Simulation summary

Q: What does hybrid DFT (HSE06) give for interstitial H inside the layer in free-standing monolayer 2H-MoTe2 (remark: not checked against measurements)?
A: The binding energy of the free neutral atom to the sheet (positive if bound) is 1.61 eV.

Q: What does rev-vdW-DF2 give for the I adatom defect in free-standing monolayer WS₂ (2H phase) (remark: not checked against measurements)?
A: The binding energy of the free neutral atom to the sheet (positive if bound) is 0.62 eV.